r2SCAN+rVV10//rev-vdW-DF2 gives CH3CH2CH2CH3 adsorbed on Si-terminated ZrSi2(021) (axes c < a < b) (remark: the same calculation in rev-vdW-DF2 missed its lab check) a ΔE_ads (negative for stable adsorption) of -0.36 eV and a reaction energy of formation from gaseous CH4 and gaseous H2 of 1.85 eV.

r²SCAN predicts that Sn_{Si} in beta-silicon nitride (space group P63/m, hexagonal) (total spin moment of 0 μB in the 0 charge state and 1 μB in the -1 charge state) (remark: one charge is never the lowest (negative U); such energies were too low in their lab check) has a vertical photoionisation energy for electron release from charge state -1 of 2.24 eV and a vertical photoluminescence energy for hole capture at charge -1 of 2.75 eV.

PW6B95-D3(BJ)//ωB97X-D3(BJ) gives the gas-phase reaction SiCl3(CH2CH2CH3) + Si(NH2)4 → Si(NH2)3(NHSiCl2(CH2CH2CH3)) + HCl (second reactant: a molecular model of an amino group; surface modeled: silicon nitride) (remark: not checked against measurements) a TS enthalpy at 298 K relative to separated reactants (singlet pathway, step 1 of 2) of 22.9 kJ/mol.

HSE06 on r2SCAN geometries (VASP) gives Tl substituting for Ga at the (111) coherent twin boundary in gallium phosphide (space group F-43m, cubic) (rotational twin, charge state 0) (remark: not checked against measurements) an E_seg at the site nearest the fault plane, negative for binding of -0.033 eV.